Computed values

Task: estimate the DFT-r2SCAN result for VAlCa₂O₆ (C2/m, No. 12).
Answer: electric field gradient V_zz at Ca -1.67 ×10²¹ V/m², η_Q(Ca) 0.43, magnitude of e²qQ/h at the Ca site 1.65 MHz, highest Ca NQR frequency 0.347 MHz, electric field gradient V_zz at Al 0.131 ×10²¹ V/m² and η_Q(Al) 0.27

Task: estimate the DFT-r2SCAN result for PtRb₂H₆ (Fm3̄m, No. 225).
Answer: average Bader volume of Rb 29.3 Å3, average Bader volume of Pt 21.0 Å3 and average Bader volume of H 11.0 Å3

Q: What does DFT-r2SCAN give for Au₆Ba₁₄N₃ (P3m1, No. 156)?
A: The volume is 37.1 Å³/atom.

Q: What does DFT-r2SCAN give for Ru₃Hf₅ (P4/mmm, No. 123)?
A: The modulus of rigidity is 88.2 GPa, the Young's modulus E is 226 GPa, the Poisson's ratio ν is 0.28, the theoretical density is 13.8 g/cm3, the bulk modulus of elasticity is 170 GPa and the universal elastic anisotropy (A_U) is 0.18.